Calculated properties

According to r2SCAN+U, MnCr2O5 (space group Cc) has a largest atom-resolved magnetic moment of 2.64 Bohr magnetons, a saturation magnetisation μ_0M_s of 0.00 T and a lowest energy among non-FM spin configurations, referenced to FM of -18.4 meV per magnetic atom.